Calculated properties

- MgTi2Ir2Sn2 (I-42d): r2SCAN with independent particles and HSE06's gap maximum theoretical power conversion efficiency (PCE) of a solar absorber layer 30 nm thick 17.3 %
- MgTi2Rh2Sn2 (I-42d): r2SCAN with independent particles and HSE06's gap maximum theoretical power conversion efficiency (PCE) of a solar absorber layer 30 nm thick 17.3 %